With Boltzmann equation in r2SCAN+U+rVV10, we obtain for AlCrCl6 (space group C2, monoclinic) (remark: without scattering by spins) a r2SCAN+U BTE phonon thermal conductivity κph in the direction of poorest heat conduction at room temperature of 1.17 W/m·K, a ratio of maximum to minimum directional lattice thermal conductivity at room temperature from r2SCAN+U with van der Waals corrections of 8.83 and a r2SCAN+U BTE lattice thermal conductivity κ_lat at room temperature, averaged over x, y and z of 7.20 W/m·K.